Calculated properties

Compound	Symmetry	Case	Method	Remark	Result
bixbyite In2O3	Ia-3	Tc on In's site, charge +1, spin 3/2, on the In site with 6 O at a mean 2.18 Å, about S6 symmetry, nucleus: O with 1 Tc at 2.04 Å and 3 In at 2.19 to 2.27 Å, 2.04 Å from the atom with the most spin, mean of 6 alike	r²SCAN on HSE06 geometries	-	quadrupole coupling eQVzz/h of ¹⁷O -2.21 MHz; net spin on the atom (in its Voronoi cell) 0.069 electrons
clean Si(001)-(2×1) surface, εxx = εyy = −3.0%	-	reaction In (second layer) + Si (top layer) → In (top layer) + Si (second layer) (direct exchange between the top two layers; the two bonded atoms swap places directly, with no adatom or vacancy to help), slab model with a 2.22 nm² lateral cell	HSE06-D3(BJ)//r²SCAN+rVV10	not checked against measurements; its electronic state is in doubt; the surface rearranged as it relaxed	reaction energy -0.94 eV
AlTiN2	I41/amd, tetragonal	one He atom captured by the N monovacancy	PBEsol on rescaled r²SCAN geometries	not checked against measurements	log10 of the vacancies per host atom needed to trap half of the He (100 °C) -21.6; log10 of the vacancies per host atom needed to trap half of the He (400 °C) -12.3; log10 of the vacancies per host atom needed to trap half of the He (800 °C) -8.0
a-InGaZnO (In:Ga:Zn = 3:1:1)	-	In atom (bonded to 5 O; 3.54 Å from the defect) at an O vacancy (charge +2; the missing O was bonded to 3 In; nearest metals In at 2.2 Å, In at 2.5 Å, In at 3.1 Å, Ga at 3.5 Å and In at 3.5 Å)	HSE06 on r²SCAN geometries	such values missed their lab check, which had only other elements; a learned potential made the glass	quadrupole coupling C_Q of ¹¹⁵In -193 MHz
bare amorphous Al2O3	-	one impact of a neutral 15 eV Ar atom, perpendicular impact, aimed 0.79 Å laterally from an O atom lying 0.6 Å beneath the top and 0.88 Å from an Al atom 1.2 Å beneath the top, 0 K slab	r²SCAN molecular dynamics	the total energy wasn't well conserved; one trajectory, not a mean; a learned potential made the glass	kinetic energy of the atoms that stay (at the run's end, after 546 fs) 1.97 eV; gain in potential energy (at the run's end, after 546 fs) 2.10 eV; energy carried off by the damping that stands for the surrounding solid (at the run's end, after 546 fs) 10.19 eV
aqueous cleavage of the Si-O bond of Si(CH3)3-OH (a cluster model of a low-k organosilicate) by OH⁻	-	3 additional explicit water molecules, 1 M etchant, associative mechanism	PBE0-D3(BJ)/SMD//B3LYP-D4	this method missed its lab check; the change with temperature is unreliable	log10 of the Eyring rate per bond in s⁻¹ (80 °C, 1 mol/L of etchant) -0.9
gas-phase dissociation La(SiMe3)Cl2 → LaCl2 + SiMe3	-	-	CCSD(T)//ωB97X-D3(BJ)	not checked against measurements	bond dissociation energy at 0 K 2.38 eV
clean rutile SnO2(110)	-	ordered monolayer of the sulfonic acid C10H5F17O3S (R-SO3H → RSO3* + H*, R = 1H,1H,2H,2H-perfluorodecyl, H* on a surface anion), 2.33 molecules/nm², 1 per cell	rev-vdW-DF2	this kind of calculation missed its lab check; sensitive to the slab's thickness; such tilts were far too large	tilt of the tails from the surface normal 56 degrees
dissociation of adsorbed CH3CH2I into adsorbed C2H5 and I on Ru(0001) with 1.9 preadsorbed Cp ligands per nm²	-	slab area 1.59 × 10⁻¹⁴ cm² per cell	rev-vdW-DF2	further bonds break past the saddle	C-I distance in the transition state (breaking bond) 2.71 Å; magnitude of the transition state's imaginary frequency (rigid slab) 67 cm-1; net Bader charge on the adsorbate in the transition state -0.14 e; zero-point correction to the forward barrier -0.08 eV
pristine (110) facet of Ta	-	ordered monolayer of the phosphonic acid C6H7O3P (R-PO(OH)2 → RPO3* + H2, R = phenyl), 5.21 molecules/nm², 2 per cell	optB88-vdW on rev-vdW-DF2 geometries	not checked against measurements	reaction energy per molecule (from the uncoated surface and the gas, negative if favourable) -4.15 eV
dissociation of adsorbed HCOOH into adsorbed COOH and H on Ir(111) with 1.9 preadsorbed Cp ligands per nm²	-	slab area 1.61 × 10⁻¹⁴ cm² per cell	r²SCAN+rVV10//rev-vdW-DF2	the same calculation in rev-vdW-DF2 missed its lab check on clean surfaces' barriers; the layer has a lower arrangement that the search missed	activation barrier from the adsorbed reactant 0.50 eV; reverse activation barrier from the separately adsorbed products 1.53 eV
Re single atom + V_Te(top) + V_Te(bottom), same column, in free-standing 1H-MoTe2 monolayer	-	-	r²SCAN+rVV10	this method missed its lab check	binding energy (at its deepest site, against the free atom, positive if bound) 5.74 eV; energy relative to bulk Re (at its deepest site) 2.22 eV; energy relative to an adatom on the pristine sheet (at its deepest site) -4.26 eV